(0001)-oriented α-Al2O3 with 7.3 HF/nm² adsorbed on a previously adsorbate-free surface, 1.37 nm² cell / r²SCAN+rVV10 (remark: a rebuilt layer, which a real surface needn't reach) / broken backbonds per supercell 7
Si(111), with one H on each top Si atom, after adsorbing 5.2 HCl per nm², 1.15 nm² cell / r²SCAN+rVV10 (remark: a rebuilt layer, which a real surface needn't reach) / broken backbonds per supercell 6
fluorinated monoclinic HfO2(001) with a bridging F coverage of 7.6 per nm², in which 2.8 O per nm² have been replaced by 2 F each, 1.05 nm² cell / r²SCAN+rVV10 (remark: a rebuilt layer, which a real surface needn't reach; the starting surface has a lower form) / broken backbonds per supercell 2
(0001)-oriented β-Si3N4 whose surface, originally holding 6.0 F and 6.0 NH per nm², has lost 1.3 N/nm² and gained 3 F for every N lost, 1.50 nm² cell / r²SCAN+rVV10 (remark: a rebuilt layer, which a real surface needn't reach) / broken backbonds per supercell 1
HBr/SiO2(0001) (α-quartz, 2.8 molecules nm⁻² adsorbed on the clean siloxane-bridged surface), 1.44 nm² cell / r²SCAN+rVV10 (remark: a rebuilt layer, which a real surface needn't reach) / broken backbonds per supercell 4
initially bare amorphous InGaZnO4, after replacing 0.9 O per nm² by S, 1.16 nm² cell / r²SCAN+rVV10 (remark: one patch of a glass that a learned potential made) / broken backbonds per supercell 0.0
a rearranged form of bare β-Ga2O3(010), after adsorbing 2.9 HF per nm², 1.37 nm² cell / r²SCAN+rVV10 (remark: a rebuilt layer, which a real surface needn't reach) / broken backbonds per supercell 4
AlN(10-10), with one OH on each top Al and one H on each top N, after replacing 6.5 OH per nm² by Cl, 0.93 nm² cell / r²SCAN+rVV10 (remark: the starting surface has a lower form) / broken backbonds per supercell 0.0